First-principles data

HISS predicts that a (100)-oriented surface of tetragonal Sc3Mo4 (#139) (thickness t = 7.9 Å) (remark: doubtful: it includes the strain energy of another functional's geometry) has a specific surface energy of 2.31 J m⁻².
HSE06 gives the (100) surface of Cd4ZnSeTe4 (I-4m2) (6.7 Å film) a specific surface energy of 0.27 J m⁻².
PBEsol predicts that a (100)-oriented surface of tetragonal Ti5PdSb2 (#140) (thickness t = 10.4 Å) has a specific surface energy of 1.62 J m⁻².
vdW-DF-C09 gives a (0001)-oriented surface of hexagonal Fe3Si (#194) (thickness t = 8.1 Å) (remark: doubtful: it includes the strain energy of another functional's geometry) a specific surface energy of 2.54 J m⁻².
PET-OMat-S (machine-learned potential) gives a (110)-oriented surface of monoclinic SrV3O8 (#12) (thickness t = 4.7 Å) a specific surface energy of 0.36 J m⁻².
MACE-MPA-0 (machine-learned potential) predicts that a (110)-oriented surface of tetragonal Hf5In3 (#123) (thickness t = 10.9 Å) has a specific surface energy of 1.44 J m⁻².
PBEsol predicts that a (010)-oriented surface of orthorhombic CsBeBr3 (#36) (thickness t = 14.2 Å) has a specific surface energy of 0.08 J m⁻².
r2SCAN+D3(BJ)-ATM gives a (11-20)-oriented surface of trigonal Y3Sb2Se (#164) (thickness t = 4.2 Å) (remark: doubtful: it includes the strain energy of another functional's geometry) a specific surface energy of 1.04 J m⁻².